DFT results

- Pb₈Sn₇TaTe₁₆ (space group Cm): r2SCAN+rVV10 shear modulus 20 GPa, Young's modulus 51 GPa
- low-pressure Mg₃BN₃: DFT-r2SCAN shear modulus 41 GPa, Young's modulus 110 GPa
- BaMg₂Ga₂N₄ (space group P4/m): DFT-r2SCAN shear modulus 78 GPa, Young's modulus 195 GPa
- NdCu₉Sn₄ (space group I4/mcm): DFT-r2SCAN shear modulus 52 GPa, Young's modulus 136 GPa
- YInTe₃ (space group Cmc2₁): r2SCAN+rVV10 shear modulus 12 GPa, Young's modulus 31 GPa
- NaZr4Se8 (space group R-3m): DFT-r2SCAN shear modulus 18 GPa, Young's modulus 43 GPa
- SbS₂ (space group C2/m): r2SCAN+D4 shear modulus 16 GPa, Young's modulus 40 GPa
- Cs₂CuAuBr₆ (space group I4/mmm): r2SCAN+rVV10 shear modulus 11 GPa, Young's modulus 27 GPa
- NpRu₆Ga₅ (space group Cmmm): DFT-r2SCAN shear modulus 70 GPa, Young's modulus 189 GPa
- Cs₂NaInF₆ (space group Fm3̄m): DFT-r2SCAN shear modulus 22 GPa, Young's modulus 56 GPa
- K2NaFeO3 (space group Cmme): DFT-r2SCAN shear modulus 29 GPa, Young's modulus 74 GPa
- ZrWSi (space group Pnma): DFT-r2SCAN shear modulus 115 GPa, Young's modulus 288 GPa
- ScCuGe (space group P6̄2m): r2SCAN+rVV10 shear modulus 78 GPa, Young's modulus 191 GPa
- kingstonite (Rh3S4) (space group C2/m): DFT-r2SCAN shear modulus 80 GPa, Young's modulus 206 GPa
- Cu3O2(BO3) (space group P21/c): DFT-r2SCAN shear modulus 43 GPa, Young's modulus 106 GPa
- perovskite LaPdO₃: r2SCAN+rVV10 shear modulus 33 GPa, Young's modulus 93 GPa
- ZrCuSiAs-type LaZnAsO: r2SCAN+rVV10 shear modulus 45 GPa, Young's modulus 113 GPa
- Cs₂NaRhF₆ (space group Fm3̄m): r2SCAN+rVV10 shear modulus 25 GPa, Young's modulus 65 GPa
- HfPt₅Al (space group P4/mmm): DFT-r2SCAN shear modulus 96 GPa, Young's modulus 250 GPa
- Ca2AgO2Br2 (space group I4/mmm): r2SCAN+rVV10 shear modulus 24 GPa, Young's modulus 64 GPa
- monoclinic FeGe: DFT-r2SCAN shear modulus 67 GPa, Young's modulus 168 GPa
- LiAcBi (space group P-6m2): r2SCAN+rVV10 shear modulus 34 GPa, Young's modulus 82 GPa
- Hf2SiC (space group P63/mmc): DFT-r2SCAN shear modulus 114 GPa, Young's modulus 280 GPa
- Sc₆GeTe₅ (space group C2/m): r2SCAN+rVV10 shear modulus 39 GPa, Young's modulus 99 GPa
- Sm₂Fe₄Co₁₃ (space group C2/m): DFT-r2SCAN shear modulus 53 GPa, Young's modulus 143 GPa
- Y8Ni8RuBi7 (space group F-43m): DFT-r2SCAN shear modulus 37 GPa, Young's modulus 97 GPa
- Zn16CrHf7O32 (space group C2/m): DFT-r2SCAN shear modulus 49 GPa, Young's modulus 126 GPa
- Hf₄Bi₃Te (space group Pmmn): r2SCAN+D4 shear modulus 24 GPa, Young's modulus 61 GPa
- In₃Te₄ (space group P3̄m1): r2SCAN+rVV10 shear modulus 6 GPa, Young's modulus 18 GPa
- MgFe₆Ge₆ (space group P6/mmm): DFT-r2SCAN shear modulus 75 GPa, Young's modulus 187 GPa
- Cu₂MgSiS₄ (space group I4̄2m): r2SCAN+rVV10 shear modulus 32 GPa, Young's modulus 84 GPa
- weberite-type Ca₂Sb₂O₇: r2SCAN+rVV10 shear modulus 98 GPa, Young's modulus 243 GPa